Computed values

A H–P defect pair (H_i–P_Si) in α-quartz silicon dioxide (net spin 0 μB at charge 0 and 1 μB at charge -1) was studied in HISS (remark: one charge is never the lowest (negative U); one vibration describes it poorly; such values missed their lab check), where its Huang-Rhys parameter for charge state 0, from the relaxed geometry of charge state -1 equals 87, its ħΩ (charge 0, 0/-1 configuration coordinate) equals 26 meV, its ħΩ (charge -1, 0/-1 configuration coordinate) equals 36 meV and its free-to-bound emission linewidth at 0 K (hole capture in charge state -1) equals 0.67 eV.